formula & system & method & remark & initial-state contribution to the Ga 1s binding energy shift from the average over Ga atoms in the defect-free film [eV] & ΔE$_B$(Ga 1s, initial state) with respect to the same site in the defect-free cell [eV] \\
\hline
low-density amorphous structure of InGaZnO$_4$ at 4.75 grams per cubic centimetre & Ga atom (bonded to 4 O; 3.92 Å from the defect) at interstitial H (charge -1; as H on metal; nearest metals In at 1.9 Å, In at 2.1 Å, In at 2.8 Å, In at 2.8 Å and Zn at 2.9 Å) & r2SCAN & not checked against measurements; a learned potential made the glass; the structure isn't a minimum in HSE06; usually not the lowest form at this charge; without the cell's charged background, about 0.2 eV higher per unit of positive charge; with the core hole its sign may differ & -0.05 & -0.42 \\